{"formula": "Cs2HgSnS4", "sg": "P-1", "xc": "r²SCAN+rVV10", "calculated electronic band gap [eV]": 2.41}
{"formula": "Eu2HoTaO6", "sg": "#14", "xc": "r2SCAN", "remark": "4f moments left out", "magnetization M [μ_B/atom]": 0.00}
{"formula": "KYNb3Cl13", "sg": "#143", "xc": "r²SCAN+rVV10", "volume [Å³/atom]": 24.9}
{"formula": "Pt4SnSb3", "sg": "#194", "xc": "r2SCAN", "density ρ [g/cm3]": 12.65, "energy relative to competing phases [meV/atom]": 10, "cohesive energy E_c [eV per atom]": 4.65, "density of states at the Fermi level [per eV per atom]": 0.41}
{"formula": "Sc2Hf2Zr3NbN8", "sg": "#65", "xc": "LDA", "magnetization M [μ_B/atom]": 0.00}
{"formula": "K3Y2Sc4Ni4Bi5Se2", "sg": "#160", "xc": "r²SCAN+rVV10", "area-weighted mean surface energy from the Wulff construction [J m-2]": 0.46, "relative area of the most exposed facet family in the Wulff construction [%]": 67, "flatness of the Wulff construction": 3.88, "elongation of the Wulff shape": 1, "Wulff crystal sphericity": 0.68, "energy of formation of a 5 nm nanocrystal [eV per atom]": -0.786}
{"formula": "ZnCoS2", "sg": "#122", "xc": "r2SCAN", "density ρ [g/cm3]": 4.15, "energy relative to competing phases [meV/atom]": 15, "cohesive energy E_c [eV per atom]": 3.76}
{"formula": "FeCo2Si3", "sg": "#19", "case": "(210) surface", "xc": "r2SCAN", "work function Φ [eV]": 4.99}
{"formula": "Mg2Ni2Ta2O9", "sg": "#60", "xc": "r²SCAN+U", "density ρ [g/cm3]": 6.96, "energy relative to competing phases [meV/atom]": 23}
{"formula": "YbNiRhAs2", "sg": "P4/nmm", "xc": "r2SCAN", "modulus of rigidity (G) [GPa]": 46, "Young's modulus of elasticity [GPa]": 123}
{"formula": "Ir2InGa", "sg": "P4/mmm", "xc": "r2SCAN", "bulk modulus B_0 [GPa]": 218}
{"formula": "AgHfSbSe4", "sg": "#91", "case": "(100) surface, slab: large", "xc": "the study of adsorption in HSE06+D4 (starting from r²SCAN's structures)", "energy of adsorption of CO from the D4-corrected HSE06 hybrid functional [eV]": -0.54}
{"formula": "IrPt3Pb4", "sg": "P21/m", "case": "(012) surface", "xc": "r2SCAN", "work function Φ [eV]": 4.15}
{"formula": "Ti2TcPd5", "sg": "Pmmm", "case": "neutral Ti vacancy", "xc": "r2SCAN", "change in net magnetic moment per vacancy [μ_B]": 1.73}
{"formula": "YNi3Cu2", "sg": "#191", "xc": "r2SCAN", "density ρ [g/cm3]": 7.95, "energy relative to competing phases [meV/atom]": 6, "cohesive energy E_c [eV per atom]": 4.56, "density of states at the Fermi level [per eV per atom]": 0.65}
{"formula": "Rb2Si10O21", "sg": "#2", "xc": "r²SCAN+rVV10", "ΔE_f [eV per atom]": -2.94}
{"formula": "AgIn23Sb8S48", "sg": "Pm", "case": "(100) surface", "xc": "r2SCAN", "E_surf [J m-2]": 0.20}
{"formula": "Zn20Ge2Si18AsN39", "sg": "#1", "case": "element: As, hole: whole", "xc": "r²SCAN, with a whole hole", "As K-edge E_0 (first inflection, FCH) [eV]": 11886.3, "photon energy of the first As K-edge NEXAFS peak (FCH) [eV]": 11895.8, "σ_abs at the first As K-edge XAS peak (FCH) [Mb]": 0.0248, "As K-edge XAS energy at maximum intensity, E_max (FCH) [eV]": 11895.8}
{"formula": "TlIn4Al6IrO18", "sg": "#149", "xc": "r²SCANh", "magnetization M [μ_B/atom]": 0.00}
{"formula": "CaNi2O4", "sg": "#57", "case": "(100) surface", "xc": "r2SCAN", "ionization energy [eV]": 3.41}
{"formula": "Sc6Hf2WC8", "sg": "#8", "xc": "r2SCAN", "volume [Å³/atom]": 13.3}
{"formula": "Pd5AgAu3In", "sg": "#12", "case": "(221) surface", "xc": "r2SCAN", "E_surf [J m-2]": 1.15}
{"formula": "ZrTaRu2", "sg": "P4/mmm", "xc": "HSEsol", "calculated electronic band gap [eV]": 0.00}
{"formula": "NiTh2N3", "sg": "Immm", "case": "(015) surface", "xc": "r²SCAN+rVV10", "E_surf [J m-2]": 1.63}
{"formula": "Zn3Ga4Al3Ge3N13", "sg": "P21", "xc": "HSE06", "calculated smallest direct band-gap energy E_g,dir [eV]": 3.60, "calculated band-gap energy (incl. SOC) [eV]": 3.60}
{"formula": "Ni21OsO22", "sg": "#2", "xc": "r²SCAN+U", "density ρ [g/cm3]": 7.25, "energy relative to competing phases [meV/atom]": 93}
{"formula": "Ag15CuTa15NbO48", "sg": "#1", "xc": "r²SCANh", "volume [Å³/atom]": 12.0}
{"formula": "Rb8PbSn3Te12", "sg": "#5", "xc": "HSE06+D3", "ΔE_f [eV per atom]": -0.80}
{"formula": "Sc4N3H3", "sg": "#164", "xc": "r2SCAN", "volume [Å³/atom]": 10.4}
{"formula": "(NO2)IrF6", "sg": "#65", "case": "(010) surface", "xc": "RPBE", "ΔE_H (RPBE) [eV]": -0.68}
{"formula": "ordered Mg0.75Zn0.25O", "sg": "#65", "case": "put: acceptor, on: cation, density: 19, kelvin: 700, level: hse06-edges", "xc": "py-sc-fermi, on r²SCAN's energies with HSE06's band edges", "log10 valence-band hole density (cm⁻³, T = 700 K)": 14.3, "Fermi level relative to the VBM at 700 K [eV]": 1.04}
{"formula": "Mo4Pd3", "sg": "#139", "case": "spin polarization neglected", "xc": "r2SCAN", "volume [Å³/atom]": 15.2}